Calculated properties

When YSc2Pd3 (space group P4/mmm) (at 2.5 GPa) is calculated with LDA, the density of states within about 0.2 eV of the Fermi level is 0.685 states/eV per atom.
We ran GGA-PBEsol on MgCo2BiO6 (space group R3) (biaxially strained by -3% in the (0001) plane) and found that its density of states within about 0.2 eV of the Fermi level is 0.390 states/eV per atom, its energy relative to the unstrained cell is 20.08 meV/atom and its mean in-plane stress, positive in tension is -10.66 GPa.
We ran LDA (VWN) on TaWN2 (space group P-6m2) (biaxially strained by -1.2% in the (0001) plane) and found that its density of states within about 0.2 eV of the Fermi level is 0.389 states/eV per atom and its mean Fermi velocity is 5.859 10⁵ m/s.
We ran GGA-PBEsol on BaAgCu2 (space group R-3m) and found that its density of states within about 0.2 eV of the Fermi level is 0.449 states/eV per atom and its mean Fermi velocity is 5.180 10⁵ m/s.